DFT results

[revTPSS] Nb2WCN2 in P3m1, uniaxial ε_[0001] = +1.6%, ε_⊥ = 0: density of states within about 0.2 eV of the Fermi level = 0.148 states/eV per atom
[LDA] L12 TiPt3 in Pm-3m (remark: doubtful): density of states within about 0.2 eV of the Fermi level = 0.473 states/eV per atom, mean Fermi velocity = 2.435 10⁵ m/s
[r2SCAN] intermetallic TiTaAl6 in Cmmm: density of states within about 0.2 eV of the Fermi level = 0.271 states/eV per atom
[PBE] CoNi3GeSi3 in Pm (remark: doubtful: the average over energy may be far from the value at the Fermi level itself, and can even change the other way): density of states within about 0.2 eV of the Fermi level = 0.284 states/eV per atom
[PBE] FeIrMn2 in Fm-3m, -0.5% uniaxial strain along [001]: density of states within about 0.2 eV of the Fermi level = 0.877 states/eV per atom, mean Fermi velocity = 3.210 10⁵ m/s, spin polarisation near the Fermi level = 81.23 %, largest spin moment on one atom = 2.660 μB, energy relative to the unstrained cell = 0.078 meV/atom, uniaxial stress, positive in tension = -0.447 GPa
[PBE] TiW in Cmmm: density of states within about 0.2 eV of the Fermi level = 1.402 states/eV per atom, mean Fermi velocity = 3.972 10⁵ m/s
[optB86b-vdW] SbBN2 in P-6m2, with the lattice vectors of AlBN2: density of states within about 0.2 eV of the Fermi level = 0.443 states/eV per atom, mean Fermi velocity = 4.226 10⁵ m/s
[PBE+D3(BJ)] NbReS3Se in P3m1: density of states within about 0.2 eV of the Fermi level = 0.781 states/eV per atom
[PBE+D3(BJ)] Ga2NP in P3m1, with the lattice vectors of Al2NP: density of states within about 0.2 eV of the Fermi level = 0.076 states/eV per atom
[AM05] intermetallic Ni3AgBi in P-6m2, with the lattice vectors of Ni3InBi: density of states within about 0.2 eV of the Fermi level = 0.764 states/eV per atom
[rev-vdW-DF2] HfOs in Pm-3m, +2% biaxial strain in the (111) plane: density of states within about 0.2 eV of the Fermi level = 0.139 states/eV per atom, energy relative to the unstrained cell = 16.84 meV/atom, mean in-plane stress, positive in tension = 7.879 GPa
[PBEsol] HoPtSb in F-43m: density of states within about 0.2 eV of the Fermi level = 2.111 states/eV per atom, mean Fermi velocity = 0.857 10⁵ m/s, spin polarisation near the Fermi level = -89.36 %, largest spin moment on one atom = 3.645 μB
[revPBE] Pt3Pd3GeSi2 in Amm2: density of states within about 0.2 eV of the Fermi level = 0.197 states/eV per atom
[r2SCAN] Sc6Y2CN in Fm-3m, with the lattice vectors of Sc6In2CN: density of states within about 0.2 eV of the Fermi level = 1.487 states/eV per atom
[LDA] GaSn2 in Fm-3m (remark: doubtful): density of states within about 0.2 eV of the Fermi level = 0.633 states/eV per atom, mean Fermi velocity = 9.759 10⁵ m/s
[WC] intermetallic IrPt7 in Cmmm, (001) in-plane biaxial strain of -1.5%: density of states within about 0.2 eV of the Fermi level = 1.605 states/eV per atom